Simulation summary

Compound; Symmetry; Case; Theory; Remark; Result
CdSnO2; P4/nmm; at 0.5 GPa; LDA; -; hole conductivity effective mass (directional harmonic mean) 0.870 mₑ
In3AlP2As2; Pmm2, orthorhombic; -; PBEsol+D3(BJ); doubtful: it includes the strain energy of another functional's geometry; ΔEf -0.19 eV/atom